{"compound": "AsGa", "system": "As_Ga–O_As complex, charge 0, spin 1/2, about C3v symmetry, nucleus: As with 3 Ga at 2.45 to 2.48 Å and 1 As at 2.49 Å, 2.49 Å from the atom with the most spin, mean of 3 alike", "method": "PBEsol on HSE06 geometries", "remark": "this charge is never the stable one; the cell is far too small for this state", "⁷⁵As nuclear quadrupole coupling constant [MHz]": 96.9, "Voronoi spin population of the atom [electrons]": 0.025}